monoclinic CuGaSeS [#9] by r2SCAN meta-GGA (remark: signs depend on the cell's orientation) => electronic EO coefficient r51^el 1.98 pm/V, electronic EO coefficient r13^el 1.97 pm/V, electronic EO coefficient r42^el -1.81 pm/V, electronic EO coefficient r23^el -1.80 pm/V, electronic EO coefficient r53^el 0.87 pm/V, electronic EO coefficient r31^el 0.84 pm/V
tetragonal AGGS [#82] by r2SCAN meta-GGA => high-frequency dielectric constant 5.75, ionic part of the relative permittivity 2.80, RI 2.40, birefringence δ 0.001, below-gap reflectance 0.169, electronic polarizability volume 23.3 Å³ per formula unit
tetragonal Hg3CdS4 [#121], Hg 4f core level, reference: mercury, in space group 166 by r2SCAN meta-GGA => EB measured from E_VBM 99.30 eV, chemical shift of the core level -0.60 eV, core-level shift excluding final-state screening -1.20 eV, final-state screening contribution to the chemical shift 0.59 eV
tetragonal CdZnGe2P4 [#82] by r2SCAN meta-GGA => volume per atom 21.2 Å^3/atom
orthorhombic Sc4Bi3Se [#65] by PBEsol+SOC => relative increase in electrical resistivity with temperature at room temperature 0.36 % per K, electrical resistivity at 77 K 5.9 μΩ-cm, ρ_wire (8 nm, 300 K, best of three axes) 50 μΩ-cm, current-weighted MFP at room temperature 6.8 nm, Drude lifetime τD at room temperature 12 fs, κe (Wiedemann–Franz, 300 K) 21 W/m·K
alpha-LiAlO2 [R-3m], electrons by r2SCAN+SOC => (PF/τ)_max (300 K) 3.1 ×10¹⁰ W/(m K² s), (PF/τ)_max (600 K) 8.7 ×10¹⁰ W/(m K² s), (PF/τ)_max (900 K) 16 ×10¹⁰ W/(m K² s)
orthorhombic calcium hafnate [#62], at a temperature of 600 K by r2SCAN meta-GGA => median free path of the heat carriers 12 nm, v_median of heat-carrying phonons 3.0 km s⁻¹, median relaxation time of heat-carrying phonons 3.9 ps
tetragonal TiFe4Si3 [#123], holes by r2SCAN+SOC (remark: The undoped crystal's own electrons and holes change the coefficient by 10 μV/K or more up to 10¹⁹ per cm³ at 300 K, up to 10²⁰ at 600 K and up to 10²⁰ at 900 K, and the second set's often at heavier doping and lower temperature too. Those values hang on the gap, and on giving electrons and holes the same relaxation time. HSE06 gives these bands a gap of 1.10 eV) => S at carrier concentration 1e+18 cm⁻³ and T = 300 K 223 μV K⁻¹, S at carrier concentration 1e+19 cm⁻³ and T = 300 K 222 μV K⁻¹, S at carrier concentration 1e+20 cm⁻³ and T = 300 K 111 μV K⁻¹, S at carrier concentration 1e+21 cm⁻³ and T = 300 K 32 μV K⁻¹
B1 barium oxide by r2SCAN meta-GGA => avg. on-site spring constant k of Ba 85 N/m, avg. on-site spring constant k of O 53 N/m
monoclinic (NH4)3Fe(PO3F)2F2 [#11] by r2SCAN+U+rVV10 (remark: has imaginary modes; without LO-TO splitting) => maximum zone-center phonon frequency (no LO-TO splitting) 3544 cm⁻¹
Nd3WO6(BO3) [P63] by HSE06 hybrid DFT => high-frequency dielectric constant 3.93, RI 1.98, birefringence δ 0.017, below-gap reflectance 0.108, electronic polarizability volume 21.4 Å³ per formula unit
cubic Ba2AuScO6 [#225] by r2SCAN meta-GGA => position of the strongest infrared absorption band 562 cm⁻¹, intensity of the strongest IR band 6123 km/mol, sum of infrared (IR) band intensities 11843 km/mol, max. polar LO freq. 701 cm⁻¹
rhombohedral WMo3 [#166] by PBEsol+SOC => free-carrier plasma frequency 8.1 eV, root mean square electron velocity on the Fermi surface 0.85 ×10⁶ m/s, electronic density of states N(EF) for both spin directions 0.54 per eV per atom, electron-phonon interaction constant λel-ph 0.38, electron–phonon transport coupling constant λtr 0.35, phonon energy at 50% of the integrated transport EPC strength λtr 23 meV
tetragonal InGeMoO6 [#102] by r2SCAN+U and HSE06 => longitudinal piezoelectric e constant maximised over direction 0.51 C m⁻², longitudinal d_max 2.6 pC/N, largest shear piezoelectric strain coefficient 7.1 pC/N, absolute value of the hydrostatic piezoelectric modulus dh 0.6 pC/N, largest longitudinal open-circuit electric field per unit uniaxial stress 9.8 mV m/N, max. thickness-mode k² 0.4 %
Mg4Sb2O9 [P-3c1] by r2SCAN meta-GGA => position of the strongest infrared absorption band 306 cm⁻¹, intensity of the strongest IR band 1654 km/mol, sum of infrared (IR) band intensities 9320 km/mol, max. polar LO freq. 752 cm⁻¹
monoclinic CuNbO3 [#12] by r2SCAN meta-GGA => position of the strongest Raman peak 834 cm⁻¹, area fraction of the most intense Raman line in per cent 41, absolute Raman scattering efficiency of the strongest line 5300 ×10⁻⁹ per cm per sr, Raman scattering efficiency integrated over the whole spectrum 13000 ×10⁻⁹ per cm per sr, directionally averaged high-frequency permittivity 5.78